We ran PBEsol on Hf2ZnGa in P4/mmm (remark: without LO-TO splitting) and found that its ω_max(Γ) is 200 cm^-1. We ran HSE06 on GaAl3As2PSb in Cm and found that its calculated Eg is 1.2 eV.